First-principles data

Formula	Case	Theory	Remark	Initial-state EB(defective) − EB(pristine) for B 1s, averaged over 11 atoms 2.6 Å from the defect center [eV]
zinc blende BN	Fe dopant on a B site, charge state +1	r²SCAN	such values missed their lab check, which had only other elements	0.73